Within PET-MAD-S 1.6 (machine-learned potential), scheelite-type BaWO4 (space group I41/a) (-3% biaxial strain in the (001) plane, other dimensions held) is found to have an energy relative to the unstrained cell of 16.23 meV/atom and a mean in-plane stress, positive in tension of -5.605 GPa.
Ga2O3 (space group R3m) (-1% biaxial strain in the (0001) plane) was studied in optB88-vdW, where its energy relative to the unstrained cell equals 2.937 meV/atom and its mean in-plane stress, positive in tension equals -4.369 GPa.
Within DFT (PBEsol), Rb2AsOF5 (space group I4mm, tetragonal) (under biaxial strain of +0.5% in the (110) plane) is found to have an energy relative to the unstrained cell of 0.075 meV/atom and a mean in-plane stress, positive in tension of 0.137 GPa.
2H-CuAlO2 (under biaxial strain of -2.4% in the (11-20) plane) was studied in WC, where its energy relative to the unstrained cell equals 18.53 meV/atom and its mean in-plane stress, positive in tension equals -12.78 GPa.
Within SevenNet-0 (machine-learned potential), Sn7Se5Te2 (space group R-3m, rhombohedral) (+2.25% [11-20]/[0001] shear strain) is found to have an energy relative to the unstrained cell of 1.279 meV/atom and a shear stress of 0.748 GPa.
Within PET-MAD-S 1.6 (machine-learned potential), Pd (space group Fm-3m) (+0.75% biaxial strain in the (111) plane) is found to have an energy relative to the unstrained cell of 1.169 meV/atom and a mean in-plane stress, positive in tension of 1.694 GPa.
Within MS2, BeO (space group F-43m) (+2% biaxial strain in the (110) plane, other dimensions held) is found to have an energy relative to the unstrained cell of 8.897 meV/atom and a mean in-plane stress, positive in tension of 10.72 GPa.
Within MACE-MPA-0+D3(BJ) (machine-learned potential), BSe (space group R-3m, rhombohedral) (under biaxial strain of +1% in the (0001) plane) (remark: doubtful: it relaxed to a cell whose proportions differ from the given one's by over 8%) is found to have an energy relative to the unstrained cell of 2.393 meV/atom and a mean in-plane stress, positive in tension of 2.043 GPa.
Within DFT (PBEsol), Cs4AuHCl2 (space group P2/m, monoclinic) (under uniaxial strain of +1% in the [010] direction) is found to have an energy relative to the unstrained cell of 0.137 meV/atom and a uniaxial stress, positive in tension of 0.110 GPa.
Within DFT (PBEsol), Cu3Sc3SiSe8 (space group P-4, tetragonal) (under biaxial strain of -1.2% in the (001) plane) is found to have an energy relative to the unstrained cell of 0.486 meV/atom and a mean in-plane stress, positive in tension of -0.278 GPa.
Al2GeSe (space group I-42d) (+3% biaxial strain in the (001) plane) was studied in r2SCAN meta-GGA, where its energy relative to the unstrained cell equals 12.49 meV/atom and its mean in-plane stress, positive in tension equals 2.713 GPa.
Within SevenNet-l3i5+D3(BJ) (machine-learned potential), Sn4TiS4Se6 (space group P3m1, trigonal) (under biaxial strain of +1.5% in the (0001) plane) is found to have an energy relative to the unstrained cell of 3.950 meV/atom and a mean in-plane stress, positive in tension of 1.733 GPa.
CuAlS2 (space group P63/mmc, hexagonal) (ε = +2.4% along [11-20], all other strain components zero) was studied in r2SCAN meta-GGA, where its energy relative to the unstrained cell equals 3.906 meV/atom and its uniaxial stress, positive in tension equals 2.738 GPa.
ordered Si0.5Sn0.5 (space group P-6m2, hexagonal) (under biaxial strain of -2% in the (0001) plane) was studied in GFN1-xTB (tight binding), where its energy relative to the unstrained cell equals 8.055 meV/atom and its mean in-plane stress, positive in tension equals -2.372 GPa.
LuSbI6 (space group C2, monoclinic) (under biaxial strain of -1% in the (001) plane) was studied in optB88-vdW, where its energy relative to the unstrained cell equals 0.946 meV/atom and its mean in-plane stress, positive in tension equals -0.335 GPa.
ordered Sn2.5Ge0.5Si2C (space group Cm, monoclinic) (under biaxial strain of -1% in the (001) plane) was studied in PET-MAD-S 1.6 (machine-learned potential), where its energy relative to the unstrained cell equals 2.286 meV/atom and its mean in-plane stress, positive in tension equals -1.663 GPa.
Within TM, NaBaSF (space group P4/nmm, tetragonal) (under uniaxial strain of +1.2% in the [001] direction) is found to have an energy relative to the unstrained cell of 0.318 meV/atom and a uniaxial stress, positive in tension of 0.471 GPa.
Within SG4, RbCaSbI6 (space group P312) (+1.5% biaxial strain in the (0001) plane) is found to have an energy relative to the unstrained cell of 0.989 meV/atom and a mean in-plane stress, positive in tension of 0.219 GPa.
Within TM, MgAl2Se4 (space group I-42m, tetragonal) (under biaxial strain of +1.5% in the (001) plane) is found to have an energy relative to the unstrained cell of 2.757 meV/atom and a mean in-plane stress, positive in tension of 1.185 GPa.
Within SevenNet-l3i5+D3(BJ) (machine-learned potential), InBN2 (space group P-4m2, tetragonal) (ε = +3% along [001], all other strain components zero) is found to have an energy relative to the unstrained cell of 9.892 meV/atom and a uniaxial stress, positive in tension of 10.21 GPa.
Within DFT (PBEsol), K2LiScI2Br4 (space group I4/m) (-1.5% biaxial strain in the (110) plane) is found to have an energy relative to the unstrained cell of 1.644 meV/atom and a mean in-plane stress, positive in tension of -0.585 GPa.
Within SevenNet-0 (machine-learned potential), MgSnBr6 (space group R-3) (-3% biaxial strain in the (0001) plane) is found to have an energy relative to the unstrained cell of 5.607 meV/atom and a mean in-plane stress, positive in tension of -1.004 GPa.
Within rev-vdW-DF2, α-PbO (space group P4/nmm) (+3% uniaxial strain along [001], other dimensions held) (remark: doubtful: the pseudopotential, basis or grid may have caused an error) is found to have an energy relative to the unstrained cell of 0.429 meV/atom and a uniaxial stress, positive in tension of 0.500 GPa.
Within DFT (PBEsol), CsSrBiBr6 (space group P312, trigonal) (under biaxial strain of +0.8% in the (11-20) plane) is found to have an energy relative to the unstrained cell of 0.155 meV/atom and a mean in-plane stress, positive in tension of 0.072 GPa.
ordered KNa0.5Li0.5S0.5Se0.5 (space group Pmm2, orthorhombic) (under biaxial strain of -0.5% in the (100) plane) was studied in r2SCAN meta-GGA, where its energy relative to the unstrained cell equals 0.207 meV/atom and its mean in-plane stress, positive in tension equals -0.268 GPa.
2H-SiC (space group P63mc) (+3% shear strain between [1-100] and [11-20]) was studied in r2SCAN meta-GGA, where its energy relative to the unstrained cell equals 6.194 meV/atom and its shear stress equals 6.398 GPa.
Within DFT-LDA, Al2BP3 (space group I-4m2, tetragonal) (+4.5% [001]/[110] shear strain) is found to have an energy relative to the unstrained cell of 7.605 meV/atom and a shear stress of 3.185 GPa.
Within HSE06 hybrid DFT, ordered In0.25Ga0.75As0.5Sb0.5 (space group R3m, rhombohedral) (under biaxial strain of +1.5% in the (11-20) plane) is found to have an energy relative to the unstrained cell of 5.066 meV/atom and a mean in-plane stress, positive in tension of 1.934 GPa.
Within WC, Sr4NiPtCu2P4 (space group Imm2, orthorhombic) (under biaxial strain of +2% in the (001) plane) is found to have an energy relative to the unstrained cell of 7.697 meV/atom and a mean in-plane stress, positive in tension of 3.038 GPa.
Within DFT (PBEsol), AgTeO (space group P1, triclinic) (under biaxial strain of -3% in the (001) plane) is found to have an energy relative to the unstrained cell of 4.532 meV/atom and a mean in-plane stress, positive in tension of -1.212 GPa.
Within vdW-DF-C09, antifluorite Mg2Si (under uniaxial strain of +2% in the [111] direction) is found to have an energy relative to the unstrained cell of 2.974 meV/atom and a uniaxial stress, positive in tension of 2.098 GPa.
GeSi5 (space group I-4m2) (-0.8% uniaxial strain along [001]) was studied in rev-vdW-DF2, where its energy relative to the unstrained cell equals 0.488 meV/atom and its uniaxial stress, positive in tension equals -0.916 GPa.